Calculated properties

At the PBEsol+DMFT level, tetragonal TaVSi [P4/nmm] shows a largest persistent d-electron local moment in the paramagnet of 0.119 Bohr magnetons, a maximum instantaneous local moment of a d shell of 1.795 Bohr magnetons and a mass enhancement m*/m of 1.124.
According to PBEsol+DMFT, ScCo2C [P6222] (at 10 GPa) has a largest persistent d-electron local moment in the paramagnet of 0.189 Bohr magnetons, a maximum instantaneous local moment of a d shell of 1.414 Bohr magnetons and a mass enhancement m*/m of 1.373.
At the PBEsol+DMFT level, tetragonal TaTcIrAl [P4/nmm] shows a largest persistent d-electron local moment in the paramagnet of 0.056 Bohr magnetons, a maximum instantaneous local moment of a d shell of 1.601 Bohr magnetons and a mass enhancement m*/m of 1.033.
According to PBEsol+DMFT, MnAl12 [Im-3] (at 20 GPa) has a largest persistent d-electron local moment in the paramagnet of 0.099 Bohr magnetons, a maximum instantaneous local moment of a d shell of 1.822 Bohr magnetons and a mass enhancement m*/m of 1.056.
According to PBEsol+DMFT, orthorhombic Mn3AlB4 [Pmmm] (-2% biaxial strain parallel to (001)) has a largest persistent d-electron local moment in the paramagnet of 1.278 Bohr magnetons and a maximum instantaneous local moment of a d shell of 2.154 Bohr magnetons.
At the PBEsol+DMFT level, cubic NiIr3Ga4 [Im-3m] shows a largest persistent d-electron local moment in the paramagnet of 0.103 Bohr magnetons, a maximum instantaneous local moment of a d shell of 0.973 Bohr magnetons and a mass enhancement m*/m of 1.084.
According to PBEsol+DMFT, LaCoPtSi2 [P4/nmm] has a largest persistent d-electron local moment in the paramagnet of 0.356 Bohr magnetons, a maximum instantaneous local moment of a d shell of 1.414 Bohr magnetons and a mass enhancement m*/m of 1.466.
At the PBEsol+DMFT level, orthorhombic Fe5Zn2Si [Cmmm] (remark: not the ground state) shows a largest persistent d-electron local moment in the paramagnet of 1.450 Bohr magnetons, a maximum instantaneous local moment of a d shell of 2.135 Bohr magnetons and a mass enhancement m*/m of 3.437.
At the PBEsol+DMFT level, tetragonal Sc2TiZnN [P4/mmm] (-1.5% axial strain in the [001] direction) shows a largest persistent d-electron local moment in the paramagnet of 0.223 Bohr magnetons, a maximum instantaneous local moment of a d shell of 1.617 Bohr magnetons and a mass enhancement m*/m of 1.165.
At the PBEsol+DMFT level, tetragonal CrCu3 [I4/mmm] (constrained to the CrAu3 lattice) shows a largest persistent d-electron local moment in the paramagnet of 4.545 Bohr magnetons and a maximum instantaneous local moment of a d shell of 4.599 Bohr magnetons.
At the PBEsol+DMFT level, tetragonal NiSiP2 [P-4m2] (P-4m2-type ordering) shows a largest persistent d-electron local moment in the paramagnet of 0.075 Bohr magnetons, a maximum instantaneous local moment of a d shell of 1.020 Bohr magnetons and a mass enhancement m*/m of 1.232.
According to PBEsol+DMFT, D022 VPt3 [I4/mmm] (+2.4% biaxial strain parallel to (001)) has a largest persistent d-electron local moment in the paramagnet of 0.595 Bohr magnetons, a maximum instantaneous local moment of a d shell of 1.952 Bohr magnetons and a mass enhancement m*/m of 1.333.
At the PBEsol+DMFT level, tetragonal Nb3Fe2Cu [P4/mmm] shows a largest persistent d-electron local moment in the paramagnet of 0.917 Bohr magnetons, a maximum instantaneous local moment of a d shell of 1.911 Bohr magnetons and a mass enhancement m*/m of 2.075.
According to PBEsol+DMFT, tetragonal Co3GaAl2 [P4/mmm] has a largest persistent d-electron local moment in the paramagnet of 0.181 Bohr magnetons, a maximum instantaneous local moment of a d shell of 1.342 Bohr magnetons and a mass enhancement m*/m of 1.413.
At the PBEsol+DMFT level, hexagonal NbMnGaC [P-6m2] shows a largest persistent d-electron local moment in the paramagnet of 0.724 Bohr magnetons, a maximum instantaneous local moment of a d shell of 2.051 Bohr magnetons and a mass enhancement m*/m of 1.784.
At the PBEsol+DMFT level, rhombohedral TiB3 [R-3m] shows a largest persistent d-electron local moment in the paramagnet of 0.067 Bohr magnetons, a maximum instantaneous local moment of a d shell of 1.549 Bohr magnetons and a mass enhancement m*/m of 1.065.
At the PBEsol+DMFT level, SrCa2Pd9 [R-3m] shows a largest persistent d-electron local moment in the paramagnet of 0.051 Bohr magnetons, a maximum instantaneous local moment of a d shell of 0.558 Bohr magnetons and a mass enhancement m*/m of 1.041.
At the PBEsol+DMFT level, trigonal Fe6O [P-31m] shows a largest persistent d-electron local moment in the paramagnet of 2.228 Bohr magnetons and a maximum instantaneous local moment of a d shell of 2.627 Bohr magnetons.
According to PBEsol+DMFT, CrIr3 [Pm-3m] has a largest persistent d-electron local moment in the paramagnet of 1.128 Bohr magnetons, a maximum instantaneous local moment of a d shell of 2.316 Bohr magnetons and a mass enhancement m*/m of 1.830.
At the PBEsol+DMFT level, tetragonal Fe6InGe [P4/mmm] (+3% [110]/[001] shear strain) shows a largest persistent d-electron local moment in the paramagnet of 1.914 Bohr magnetons and a maximum instantaneous local moment of a d shell of 2.372 Bohr magnetons.
According to PBEsol+DMFT, tetragonal Sc4FeIr [P4/mmm] has a largest persistent d-electron local moment in the paramagnet of 0.092 Bohr magnetons, a maximum instantaneous local moment of a d shell of 1.641 Bohr magnetons and a mass enhancement m*/m of 1.042.
According to PBEsol+DMFT, Fe2TeSeS2 [Pm] (at 4 GPa) has a largest persistent d-electron local moment in the paramagnet of 0.109 Bohr magnetons and a maximum instantaneous local moment of a d shell of 1.580 Bohr magnetons.
According to PBEsol+DMFT, tetragonal ZrNiGe [P4/nmm] has a largest persistent d-electron local moment in the paramagnet of 0.116 Bohr magnetons, a maximum instantaneous local moment of a d shell of 1.005 Bohr magnetons and a mass enhancement m*/m of 1.301.
At the PBEsol+DMFT level, NbMnPt4Al2 [P4/mmm] (remark: not the ground state) shows a largest persistent d-electron local moment in the paramagnet of 3.635 Bohr magnetons and a maximum instantaneous local moment of a d shell of 3.768 Bohr magnetons.
According to PBEsol+DMFT, tetragonal Pt3Ni [P4/mmm] (-0.8% axial strain in the [001] direction) has a largest persistent d-electron local moment in the paramagnet of 0.330 Bohr magnetons, a maximum instantaneous local moment of a d shell of 1.061 Bohr magnetons and a mass enhancement m*/m of 1.297.
According to PBEsol+DMFT, tetragonal TiAl4 [I4/m] has a largest persistent d-electron local moment in the paramagnet of 0.233 Bohr magnetons, a maximum instantaneous local moment of a d shell of 1.679 Bohr magnetons and a mass enhancement m*/m of 1.117.
According to PBEsol+DMFT, orthorhombic TiNb3CrN5 [Imm2] has a largest persistent d-electron local moment in the paramagnet of 2.340 Bohr magnetons and a maximum instantaneous local moment of a d shell of 2.772 Bohr magnetons.
According to PBEsol+DMFT, tetragonal NiO [I4/m] has a largest persistent d-electron local moment in the paramagnet of 1.828 Bohr magnetons and a maximum instantaneous local moment of a d shell of 1.876 Bohr magnetons.
According to PBEsol+DMFT, trigonal W2MoSiC4 [P3m1] (P3m1 site ordering, fraction of unlike pairs = 10%) has a largest persistent d-electron local moment in the paramagnet of 0.289 Bohr magnetons, a maximum instantaneous local moment of a d shell of 1.762 Bohr magnetons and a mass enhancement m*/m of 1.086.
According to PBEsol+DMFT, cubic Ta7Fe [Im-3m] has a largest persistent d-electron local moment in the paramagnet of 0.472 Bohr magnetons, a maximum instantaneous local moment of a d shell of 1.921 Bohr magnetons and a mass enhancement m*/m of 1.109.
According to PBEsol+DMFT, Mn4C2PSe [P-6m2] has a largest persistent d-electron local moment in the paramagnet of 2.085 Bohr magnetons and a maximum instantaneous local moment of a d shell of 2.721 Bohr magnetons.
At the PBEsol+DMFT level, monoclinic Ta2Ni2Zn3 [C2/m] shows a largest persistent d-electron local moment in the paramagnet of 0.042 Bohr magnetons, a maximum instantaneous local moment of a d shell of 1.009 Bohr magnetons and a mass enhancement m*/m of 1.090.